At the DFT-PBEsol level, tetragonal Hf<sub>0.75</sub>Zr<sub>0.25</sub>O<sub>2</sub> (P42/nmc) (stress-free, one quasi-random Hf24Zr8O64 cell) (remark: not checked against measurements) shows a mean high-frequency relative permittivity of 5.28. According to scalar-relativistic MP2, an isolated neutral Ta–Tl atom pair (lowest electronic state found, head-on collision, by centre-of-mass energy) (remark: not checked against measurements; lacks spin-orbit coupling, which matters here) has a turning-point distance for a collision energy of 1 eV of 2.139 Å, a turning-point distance for a collision energy of 3 eV of 2.020 Å, a turning-point distance for a collision energy of 10 eV of 1.814 Å, a turning-point distance for a collision energy of 30 eV of 1.569 Å and a turning-point distance for a collision energy of 100 eV of 1.274 Å. At the PBEsol (partly with r2SCAN force constants) + T-matrix and Boltzmann transport level, a vacancy on C's site in 4H-SiC (P63mc) (4H polytype, quasi-cubic (k) C site, charge +2, no free-carrier scattering, averaged over directions) (remark: the same calculation in r2SCAN missed its lab check on dopants that give free carriers; the defect's scattering is probably a little low; from a small supercell, whose images affect the defect strongly; a lower structure may have been missed; this charge state may not be the stable one) shows a lattice thermal conductivity at room temperature for a defect concentration of 1 × 10¹⁷ cm⁻³ of 423 W/mK, a lattice thermal conductivity (LTC) with 1 × 10^18 defects/cm^3 at room temperature of 404 W/mK, a lattice thermal conductivity κ<sub>l</sub> (300 K, 1e19 defects/cm³) of 318 W/mK and a κ<sub>latt</sub>(300 K) at a defect concentration of 1×10²⁰ cm⁻³ of 171 W/mK. According to PBE0-D3(BJ)//ωB97X-D3(BJ), SiHCl⁻ formation by electron attachment to gas-phase SiHClI with loss of a neutral iodine atom (remark: not checked against measurements) has a thermochemical reaction threshold ΔE(0 K) of 0.87 eV. According to RPBE//rev-vdW-DF2, N(CH<sub>3</sub>)<sub>2</sub> ligand loss from Al(N(CH<sub>3</sub>)<sub>2</sub>)(Me-amd)* to give Al(Me-amd)* and N(CH<sub>3</sub>)<sub>2</sub>* on the Al/Ir termination of IrAl(110) (Me-amd: N,N'-dimethylacetamidinate) (remark: this method puts whole depositions too far uphill) has a reaction energy with each species adsorbed separately of 0.25 eV. At the transition-state theory on r2SCAN+rVV10 level, the reaction [C5H7O2]* + Mo(cht)(CO)3 → [C5H7O2]Mo(cht)(CO)2* + CO (Mo(cht)(CO)3 = tricarbonyl(cycloheptatriene)molybdenum) at a full inhibitor layer of acetylacetone (enol) (bound by Hacac + OH* → C5H7O2* + H2O; 3.6 per nm²) on a-Al<sub>2</sub>O<sub>3</sub> with an OH site density of 7.2 sites/nm² (1.11 nm² cell, gas at 10 Pa) (remark: not checked against measurements; one patch of a glass that a learned potential made; the separated products may be too high; the slab has a lower form; with estimated vibrations) shows a k<sub>B</sub> T² d ln k<sub>des</sub>/dT for the gaseous product at 250 °C of 0.48 eV, a log10(ν<sub>des</sub> / s⁻¹) of the gaseous product at 250 °C of 14.4 and a log10 k in s⁻¹ for the product desorption step at 250 °C of 9.8. At the DFT-r2SCAN level, an O atom (bonded to 2 In, 1 Ga and 1 Zn; 3.05 Å from the defect) at an O vacancy holding two H (charge +2; as one H on metal and a hydroxyl; the missing O was bonded to 3 In and 1 Zn; nearest metals In at 2.1 Å, In at 2.1 Å, In at 2.6 Å, Zn at 2.7 Å and Ga at 3.2 Å) in amorphous InGaZnO4 (cooled at 3 K/ps) (remark: such values missed their lab check; a learned potential made the glass; the sign means little, as η is near 1) shows a C_Q(¹⁷O) of 1.87 MHz and an EFG tensor asymmetry of 0.92. At the ωB97M-V//r2SCAN+rVV10 level, the reaction Ni* + Hacnac(g) → Ni(acnac)* + H* (on O) (acnac = 4-iminopent-2-en-2-olate) at a top Ni atom (originally bonded to 5 O) on bare NiO(100) (1.38 nm² cell) (remark: not checked against measurements) shows a ligand uptake energy (negative = exothermic) of -1.10 eV. At the DFT-r2SCAN level, the C11b MoSi<sub>2</sub>(110)/C/C11b MoSi<sub>2</sub>(110) junction with 7.1 C atoms/nm² (listed from the bottom up, close-packed rows parallel) (remark: this method missed its lab check; an idealized interface; a lower structure may exist) shows a minimum work of separation of 3.10 J/m2. According to B3LYP-D4/C-PCM with no outer waters, [Au(C<sub>6</sub>H<sub>5</sub>N<sub>3</sub>)(H<sub>2</sub>O)<sub>3</sub>]³⁺ dissolved in water (square planar, singlet, ligand bound by 1 ring N, protonated at ring N; ligand, in any protonation state: benzotriazole) has a maximum harmonic vibrational wavenumber of 3701 cm⁻¹. According to r2SCAN-D4//ωB97X-D3(BJ), the gas-phase ion-pair formation e⁻ + AsH2(NHtBu) → AsH2⁻ + NHtBu⁺ (rearranged) + e⁻ (remark: not checked against measurements) has a thermochemical reaction threshold ΔE(0 K) of 6.16 eV. According to r2SCAN+rVV10, HfO<sub>2</sub>:Ti (Pca2₁, Ti on 6.25% of cation sites) (stress-free, one quasi-random Hf30Ti2O64 cell) has an ECN of Ti of 6.0, an average bond length of Ti of 2.022 Å, an ECN of Hf of 6.8, an average bond length of Hf of 2.129 Å, an ECN of O of 3.4 and an average bond length of O of 2.120 Å. At the PBEsol on r2SCAN geometries level, Al on Ru's site in amorphous Ru70Ta30 (mean over sites) (remark: not checked against measurements; a learned potential made the glass; sites were chosen for an easy hop of the host's atom) shows a binding energy of the solute–V_Ru pair at neighbouring sites (positive = bound) of 0.20 eV and an E<sub>m</sub> (hop into adjacent Ru vacancy) of 0.18 eV. At the HSE06-D3(BJ)//r2SCAN+rVV10 with a ωB97M-V cluster correction level, the etch step (*Si)GeCl3 → *SiCl + GeCl2(g) (GeCl2 leaving; once the site has reacted with 2 Cl2) on Si0.5Ge0.5(100)-(2×1), with one Cl on each dimer atom (at a site where one Ge atom starts bonded to Cl at 2.17, Cl at 2.17, Cl at 2.17, Si at 2.52 Å, 1.22 nm² cell) (remark: not checked against measurements; includes the strain of a crowded layer; one random arrangement of the alloy) shows a ΔE<sub>r</sub> for forming the adsorbed products, before they desorb of -0.76 eV. At the transition-state theory on r2SCAN+rVV10 (no better than guessing on published processes) level, the initial uptake of MoO2Cl2 with no inhibitor on clean Mo(110) vs. amorphous TiO<sub>2</sub> with 4.1 OH/nm² (precursor at 10 Pa) (remark: this method missed its lab check on sticking probabilities; first steps on ideal surfaces, not a film's selectivity; one patch of a glass that a learned potential made; this approach missed its lab check on selectivity; uptake on Mo(110) may be too high; uptake on TiO2 may be too high) shows a log10 uptake rate on Mo(110) minus log10 uptake rate on TiO<sub>2</sub> at 250 °C of 0.0, a log10 uptake rate on Mo(110) minus log10 uptake rate on TiO<sub>2</sub> at 400 °C of 0.0 and a log10 uptake rate on Mo(110) minus log10 uptake rate on TiO<sub>2</sub> at 550 °C of 0.1. At the r2SCAN-D4//ωB97X-D3(BJ) level, gaseous HfI(NMe2) (name: (dimethylamido)iodohafnium) shows a singlet–triplet electronic energy gap (E<sub>T</sub> − E<sub>S</sub>) of 0.22 eV.